r2SCAN+rVV10 run on NaAgSnBr₆ (#149) finished: mean Bader charge on sodium atoms = 0.88 e, mean Bader charge on silver atoms = 0.54 e, mean Bader charge on tin atoms = 1.81 e, mean Bader charge on bromine atoms = -0.54 e
r2SCAN+rVV10 run on GaAlS₂ (#15) finished: mean Bader charge on gallium atoms = 0.64 e, mean Bader charge on aluminum atoms = 2.34 e, mean Bader charge on sulfur atoms = -1.49 e
r2SCAN run on Ta3W2 (I4/mmm) finished: mean Bader charge on tantalum atoms = 0.50 e, mean Bader charge on tungsten atoms = -0.75 e
r2SCAN run on YZr₃C₂S₂ (#156) finished: mean Bader charge on yttrium atoms = 1.71 e, mean Bader charge on zirconium atoms = 1.86 e, mean Bader charge on carbon atoms = -2.22 e, mean Bader charge on sulfur atoms = -1.42 e
r2SCAN run on Ca₄AgIn₃ (#123) finished: mean Bader charge on calcium atoms = 1.31 e, mean Bader charge on silver atoms = -1.35 e, mean Bader charge on indium atoms = -1.30 e
r2SCAN run on LiSrAsS3 (P21/c) finished: mean Bader charge on lithium atoms = 0.90 e, mean Bader charge on strontium atoms = 1.56 e, mean Bader charge on arsenic atoms = 0.81 e, mean Bader charge on sulfur atoms = -1.09 e
r2SCAN+U run on NaPb₂PuCl₈ (#10) finished: mean Bader charge on sodium atoms = 0.90 e, mean Bader charge on lead atoms = 1.36 e, mean Bader charge on plutonium atoms = 2.08 e, mean Bader charge on chlorine atoms = -0.71 e
r2SCAN+rVV10 run on ScAlSe₃ (#40) finished: mean Bader charge on scandium atoms = 1.82 e, mean Bader charge on aluminum atoms = 2.23 e, mean Bader charge on selenium atoms = -1.35 e
r2SCAN run on Ag₂Nb₂(P₂O₇)₃ (#176) finished: mean Bader charge on silver atoms = 0.79 e, mean Bader charge on niobium atoms = 3.03 e, mean Bader charge on phosphorus atoms = 3.88 e, mean Bader charge on oxygen atoms = -1.47 e
r2SCAN+U run on Ba4UPu3O12 (P-1) finished: mean Bader charge on barium atoms = 1.58 e, mean Bader charge on uranium atoms = 2.76 e, mean Bader charge on plutonium atoms = 2.28 e, mean Bader charge on oxygen atoms = -1.33 e
r2SCAN+U run on Ca2CoWO6 (R3) finished: mean Bader charge on calcium atoms = 1.62 e, mean Bader charge on cobalt atoms = 1.44 e, mean Bader charge on tungsten atoms = 3.17 e, mean Bader charge on oxygen atoms = -1.31 e
r2SCAN run on Mo₂Ni₆P₃ (#59) finished: mean Bader charge on molybdenum atoms = 0.87 e, mean Bader charge on nickel atoms = 0.03 e, mean Bader charge on phosphorus atoms = -0.64 e
r2SCAN run on CeIr₂ (#227) finished: mean Bader charge on cerium atoms = 1.47 e, mean Bader charge on iridium atoms = -0.74 e
r2SCAN run on BaZrMoN₄ (#11) finished: mean Bader charge on barium atoms = 1.52 e, mean Bader charge on zirconium atoms = 2.37 e, mean Bader charge on molybdenum atoms = 2.11 e, mean Bader charge on nitrogen atoms = -1.50 e
r2SCAN+rVV10 run on (NH₄)₂ReCl₆ (#225) finished: mean Bader charge on nitrogen atoms = -1.13 e, mean Bader charge on hydrogen atoms = 0.49 e, mean Bader charge on rhenium atoms = 1.83 e, mean Bader charge on chlorine atoms = -0.59 e
r2SCAN run on La₂Ir₂Ga₃ (#12) finished: mean Bader charge on lanthanum atoms = 1.43 e, mean Bader charge on iridium atoms = -1.51 e, mean Bader charge on gallium atoms = 0.05 e